Calculated properties

We ran r²SCAN on Ga₂Ir₃Hf in #123 and found that its states at the Fermi level is 0.22 per eV per atom.
When RhRu₃Y₄ in #123 is calculated with r²SCAN, the states at the Fermi level is 0.53 per eV per atom.
We ran r²SCAN+rVV10 on U₂CeTl₂S₆ in #12 and found that its states at the Fermi level is 0.29 per eV per atom.
We ran r²SCAN on PtMg₃Y in #11 and found that its states at the Fermi level is 0.49 per eV per atom.
When VTa₄S₈ in #194 is calculated with r²SCAN, the states at the Fermi level is 0.32 per eV per atom.
We ran r²SCAN+rVV10 on Na2CrHf2Te6 in C2/m and found that its states at the Fermi level is 0.13 per eV per atom.
We ran r²SCAN on Ga₂PtBa in #63 and found that its states at the Fermi level is 0.50 per eV per atom.
We ran r²SCAN on AlY₂Ge in #38 and found that its states at the Fermi level is 0.34 per eV per atom.
We ran r²SCAN on Ti2Pt9Al in P4/mmm and found that its states at the Fermi level is 0.35 per eV per atom.
We ran r²SCAN on AlHfB₄ in #191 and found that its states at the Fermi level is 0.21 per eV per atom.
When Au₅Sr₄Ge₂ in #10 is calculated with r²SCAN, the states at the Fermi level is 0.39 per eV per atom.
When HfNi4Al8 in I4/mmm is calculated with r²SCAN, the states at the Fermi level is 0.43 per eV per atom.
We ran r²SCAN on Ni₃CaGe₂ in #194 and found that its states at the Fermi level is 0.45 per eV per atom.
We ran r²SCAN on Pd₂Mg₉La in #141 and found that its states at the Fermi level is 0.62 per eV per atom.
When La₂GeBi in #63 is calculated with r²SCAN+rVV10, the states at the Fermi level is 0.54 per eV per atom.
When Sr2Pt4Si2As in I-4m2 is calculated with r²SCAN, the states at the Fermi level is 0.33 per eV per atom.
We ran r²SCAN on La2PdAu3Sn2 in P3m1 and found that its states at the Fermi level is 0.64 per eV per atom.
We ran r²SCAN on PtCa₃Si₃ in #12 and found that its states at the Fermi level is 0.29 per eV per atom.
We ran r²SCAN on Sr2NiRh4As3 in P-4m2 and found that its states at the Fermi level is 0.55 per eV per atom.
We ran r²SCAN on Al₄CuPd₃Y₂ in #115 and found that its states at the Fermi level is 0.61 per eV per atom.
When IrCa₂Si in #160 is calculated with r²SCAN+rVV10, the states at the Fermi level is 0.75 per eV per atom.
We ran r²SCAN on In₅AgSc₆ in #65 and found that its states at the Fermi level is 0.54 per eV per atom.
When antiperovskite AlLa₃N is calculated with r²SCAN+rVV10, the states at the Fermi level is 0.46 per eV per atom.
We ran r²SCAN on Au₇Ca₃Si₂ in #10 and found that its states at the Fermi level is 0.32 per eV per atom.
We ran r²SCAN on Pd₃Ca₄ in #12 and found that its states at the Fermi level is 0.49 per eV per atom.
When Co₂CaGeAs in #107 is calculated with r²SCAN, the states at the Fermi level is 0.48 per eV per atom.
We ran r²SCAN on Mg8Rh4B in Fd-3m and found that its states at the Fermi level is 0.41 per eV per atom.
When Pd3PtGe2 in Ibam is calculated with r²SCAN, the states at the Fermi level is 0.18 per eV per atom.
We ran r²SCAN on SrNiRhAs2 in P4/nmm and found that its states at the Fermi level is 0.68 per eV per atom.
We ran r²SCAN on AuPd₄Ba₂Sb₃ in #115 and found that its states at the Fermi level is 0.46 per eV per atom.
We ran r²SCAN+rVV10 on Y3Sb2Se in P-3m1 and found that its states at the Fermi level is 0.28 per eV per atom.
We ran r²SCAN on Sr2CuZnO2Se2 in P3m1 and found that its states at the Fermi level is 0.32 per eV per atom.